{"compound": "Sn2SiGeO8", "space_group": "Immm, No. 71", "method": "GGA-PBEsol", "relative energy E_rel (reference: Imm2 ordering) [meV/atom]": 1.949}
{"compound": "ordered LiCl0.25I0.75", "space_group": "Cm, No. 8", "system": "at 0.5 GPa", "method": "GGA-PBEsol", "a [Å]": 15.66, "lattice parameter b [Å]": 4.335, "c lattice constant [Å]": 7.390, "mass density [g/cm³]": 3.326, "average nearest-neighbour interatomic distance [Å]": 2.523, "⟨d⟩ from the Li site to its 4 NNs [Å]": 2.635}
{"compound": "SnSSe", "system": "atomically thin sheet", "method": "GGA-PBEsol", "calculated energy band gap [eV]": 0.91}
{"compound": "HgCd2Zn2S5", "space_group": "R3m, No. 160", "system": "+3% biaxial strain in the (0001) plane, other dimensions held", "method": "GGA-PBE", "calculated energy band gap [eV]": 0.57}